First-principles data

OZn, defect pair of an Ag-for-Zn substitution and a missing Zn atom, M_tot = 2 μ_B at q = +1, M_tot = 1 μ_B at q = 0 by DD-r²SCAN (remark: the spin is unsure) -> ΔQ in the one-dimensional configuration coordinate diagram (+1/0) 3.24 amu^½ Å, maximum atomic displacement between charge states +1 and 0 0.20 Å
MgO in Fm-3m, Os on Mg's site, net spin 3 μB at charge +3 and 2 μB at charge +2 by HISS -> ΔQ in the one-dimensional configuration coordinate diagram (+3/+2) 1.05 amu^½ Å, maximum atomic displacement between charge states +3 and +2 0.09 Å
ZrO2:Sc (Pca2₁, 12.5% cation-site substitution, 3.12% of O sites vacant for charge balance), in-plane lattice fixed to the polar phase's (001) plane at +2% biaxial strain, most stable orientation of this phase, one Zr28Sc4O62 special quasirandom structure by DFT (PBEsol) (remark: not checked against measurements) -> smallest pseudocubic lattice constant 4.995 Å, intermediate pseudocubic lattice parameter 5.154 Å, length of the longest pseudocubic cell edge 5.323 Å
oxygen vacancy in amorphous In–W–O (In:W = 5:1), averaged across sites by DD-PBE0 + transition-state theory with r²SCAN prefactors (remark: a learned potential made the glass; not checked against measurements; only 12 of 24 sites gave a value; in r2SCAN it would probably ionise first at most sites; a larger cell would probably lower r2SCAN's barrier at some sites) -> log10 rate constant (s⁻¹) at 100 °C for the lowest-barrier vacancy migration step, q = 0 -5.8, log10 rate constant (s⁻¹) at 250 °C for the lowest-barrier vacancy migration step, q = 0 -0.2, log10 rate constant (s⁻¹) at 400 °C for the lowest-barrier vacancy migration step, q = 0 3.0
quartz (O2Si) in P3221, No. 154, defect pair of a Zr-for-Si substitution and a Na interstitial, charge 0, spin 1/2, about C1 symmetry, nucleus: O with 1 Si at 1.58 Å and 1 Zr at 1.98 Å, 1.98 Å from the atom with the most spin by hybrid DFT (HSE06) (remark: this charge is never the stable one) -> ¹⁷O A-tensor eigenvalue of smallest magnitude -1.56 MHz, ¹⁷O A-tensor eigenvalue of intermediate magnitude 6.11 MHz, largest-magnitude principal value of the ¹⁷O hyperfine tensor 7.68 MHz, core-polarisation term of the isotropic ¹⁷O HFCC 1.29 MHz
fully NH-covered TiN(111), with NH on the N sites that continue the bulk lattice, surface Ti atom (bonded to 3 N, and to 2 F of the adsorbate; 0.9 Å above the adsorbate-free surface's top heavy atom) beside reacted SF6 (split into F4S (with no bond to the surface) and 2 × F (on Ti)), at a coverage of 1.08/nm² by r²SCAN+rVV10 (remark: an idealized termination; other products may be lower) -> shortest Ti-N bond distance 1.90 Å, maximum Ti–N bond length 2.04 Å, shortest Ti–F bond length to the adsorbate 1.83 Å, distance from Ti to its farthest bonded F neighbour in the adsorbate 1.94 Å
rutile O2Sn, Ca-for-Sn substitution, M_tot = 3 μ_B at q = +1, M_tot = 2 μ_B at q = 0 by DFT (r2SCAN) (remark: the spin is unsure; one charge would lose its carrier to a band) -> ΔQ in the one-dimensional configuration coordinate diagram (+1/0) 2.38 amu^½ Å, maximum atomic displacement between charge states +1 and 0 0.13 Å
one N2 molecule on free-standing monolayer 1H-MoS2 with two S vacancies, one in each face and as close as they can be, chemisorbed by r²SCAN+rVV10 (remark: one such state, which may not be the lowest) -> centre-of-mass distance to the sheet's mid-plane 0.00 Å, lateral COM distance from the defect centre 0.00 Å, tilt angle of the molecular axis from the sheet normal 0 degrees, net Bader charge on the molecule -1.68 e, distance between the closest pair of molecule N and sheet Mo atoms 2.04 Å, nitrogen-nitrogen bond length in the molecule 1.517 Å
diamond(100)-2×1, clean, symmetric-dimer model, O atom (in C5H7O2; bonded to C, and to C of the surface) of reacted acetylacetone (enol) (split into C5H7O2 (on C) and H (on C)), at a coverage of 0.99/nm² by r²SCAN ΔSCF on r²SCAN+rVV10 geometries (remark: not checked against measurements; other products may be lower) -> O 1s core-electron binding energy (CEBE) shift referenced to O attached to C in an isolated Hacac molecule 0.72 eV, initial-state part of the O 1s shift (relative to O bonded to C in gaseous Hacac) 1.95 eV, final-state relaxation contribution to the O 1s core-level shift, referenced to O bonded to C in the free Hacac molecule -1.23 eV
IrO2 in P42/mnm, No. 136, Na_i diffusion by RPBE on r²SCAN geometries (remark: not checked against measurements) -> migration energy along [001] 0.19 eV, upper-bound activation energy for migration in three dimensions 2.84 eV, solution energy at the highest saddle point, relative to bulk Na 1.79 eV
As dangling bond (backed by one Al, one Ga and one In) with added NH2 near the interface of Al2O3 on As-terminated In0.5Ga0.5As(001), interface 2: In0.5Ga0.5As(001)/Al2O3, lower In0.5Ga0.5As face, As termination, 0.8 Å into In0.5Ga0.5As by HISS (remark: one site in one model; the carrier is trapped on other atoms nearby; the site was built around H, so may be tight; a lower structure may be missing; the passivant also bonds to other atoms; not checked against measurements) -> NH2 binding energy (positive = bound) vs. the free radical, charge state 0 before and after 3.02 eV
reaction of [Zr(OH)4(H2O)2] with C8H6O4 in water to give [Zr(C8H4O4)(OH)2(H2O)3] and H2O, ligand, in any protonation state: phthalate by ωB97M-V/SMD//B3LYP-D4 with 12 explicit outer waters (remark: not checked against measurements, and ωB97M-V/SMD's mean absolute error on binding constants is 2.5 log units) -> logarithm of the equilibrium constant (log_10 K) at 25 °C 9.3, Δ_rG⦵(25 °C) -53.2 kJ/mol
near-interface Si_C centre for SiO2 on the polar faces of 4H-SiC, interface model 3, 4H-SiC(0001)/SiO2, Si face, interface 1, 6.4 Å inside the SiC, site coordination 4 Si by DFT (r2SCAN) (remark: one site in one model; shallow levels aren't counted) -> stable charge state q at E_F = E_V (4H-SiC) 1 e, equilibrium charge state at E_F = E_C in 4H-SiC 0.00 e
reaction Al(N(CH3)2)3Cl* → Al(N(CH3)2)3* + Cl* on Al/Cu-terminated θ-CuAl2(101) by rev-vdW-DF2 -> Al-Cl bond length in the transition state (breaking bond) 2.44 Å, modulus of the imaginary harmonic frequency of the transition structure on a rigid slab 43 1/cm, net QTAIM charge on the adsorbate in the transition state -1.06 e, ΔZPE‡ (forward) -0.04 eV
intermediate of the gas-phase ligand exchange ScCp2Cl + Al(CH3)3 → Sc(CH3)Cp2 + Al(CH3)2Cl, in the singlet state, with the new bonds and those yet to be cleaved by ωB97M-V//ωB97X-D3(BJ) (remark: not checked against measurements) -> ΔH(298 K) relative to separated reactants -113.2 kJ/mol
4H-CSi, defect pair of a F-for-C substitution and a Sc-for-Si substitution, 4H structure, charge state -1, defect point group C1 by HSE06 at r²SCAN's lattice -> d(F–Si) at the defect 1.608 Å
monoclinic O2Zr, N-for-O substitution, O site with Zr coordination number 3 and average bond distance 2.09 Å, supercell moment 0 μB for charge +1, 1 μB for charge 0 by HISS (remark: one charge is never the lowest (negative U); a lower electronic state was found; one vibration describes it poorly; the carrier changes its orbital on the way; the host also self-traps holes; such barriers missed their lab check, and real ones can be far lower) -> classical activation energy for hole capture at charge 0, from the CC diagram 0.05 eV
non-crystalline Ga2O3, 15 non-hydroxyl O atoms (those within 4 Å of the defect) at interstitial H (charge -1; as a hydroxyl; nearest metals Ga at 2.4 Å, Ga at 2.4 Å, Ga at 2.5 Å, Ga at 3.0 Å and Ga at 3.2 Å) by DFT (r2SCAN) (remark: not checked against measurements; a learned potential made the glass; metals trap two of the electrons; without the cell's charged background, about 0.2 eV higher per unit of positive charge) -> initial-state contribution to the mean oxygen 1s binding-energy shift from the same atoms in the absence of the defect -0.03 eV
amorphous mixed oxide of indium, gallium and zinc in the atomic proportions 3:2:1, Zn atom (bonded to 4 O; to 5 O without the defect; 3.66 Å from the defect) at an O vacancy holding one H (charge +1; as H on metal; the missing O was bonded to 1 In, 2 Ga and 1 Zn; nearest metals Ga at 1.8 Å, In at 2.0 Å, Ga at 2.6 Å, Zn at 3.1 Å and Ga at 3.2 Å) by DFT (r2SCAN) (remark: such values missed their lab check; a learned potential made the glass) -> nuclear quadrupole coupling constant C_Q of ⁶⁷Zn 16.4 MHz, EFG asymmetry parameter η 0.16
N2OSi2 in Cmc21, No. 36, Mo-for-Si substitution, each chemical potential set to the energy per atom of the pure element by hybrid DFT (HSE06) (remark: a hybrid suits this metal reservoir poorly; not checked against measurements) -> energy of formation for net charge -4 with the electron chemical potential at the VBM 26.33 eV
the gas-phase oxidative addition Rh(acac) + H2S → RhH(acac)(SH), acac: acetylacetonate by ωB97M-V//ωB97X-D3(BJ) -> Eckart tunneling correction factor for the highest transition state on the singlet pathway at 100 °C 1, Eckart tunneling correction factor for the highest transition state on the singlet pathway at 200 °C 1, Eckart tunneling correction factor for the highest transition state on the singlet pathway at 300 °C 1, Eckart tunneling correction factor for the highest transition state on the singlet pathway at 400 °C 1
reaction Pt(MeCp)(CH3)3(g) + 41/2 O3(g) → Pt(s) + 9 CO2(g) + 11/2 H2(g) + 41/2 O2(g) + 5/2 H2O(g) by ωB97M(2) with measured sublimation enthalpies (remark: the same calculation in ωB97M-V missed its lab check) -> change in enthalpy on reaction, ΔH, at 298 K -81.92 eV
amorphous In2O3, H atom (neighbours In at 1.81 Å (which has 4 O), In at 2.27 Å (5 O); nearest O at 2.47 and 2.49 Å; H at 2.12 Å) at an O vacancy holding two H (charge 0; as two H on metals; the missing O was bonded to 4 In; nearest metals In at 2.0 Å, In at 2.2 Å, In at 2.3 Å, In at 2.4 Å and In at 3.3 Å) by HSE06 on r²SCAN geometries (remark: such values missed their lab check, which had only other elements; a learned potential made the glass) -> quadrupolar coupling C_Q(²H) 0.057 MHz, EFG asymmetry parameter η 0.05
gaseous ZrPhCl3, name: trichloro(phenyl)zirconium by binary-encounter-Bethe (BEB) theory on G0W0 levels//ωB97X-D3(BJ) (remark: not checked against measurements) -> Maxwellian-averaged ionization rate coefficient at an electron temperature of 2 eV 7.1e-16 m³/s, Maxwellian-averaged ionization rate coefficient at an electron temperature of 3 eV 6e-15 m³/s, Maxwellian-averaged ionization rate coefficient at an electron temperature of 5 eV 4e-14 m³/s, Maxwellian-averaged ionization rate coefficient at an electron temperature of 10 eV 2e-13 m³/s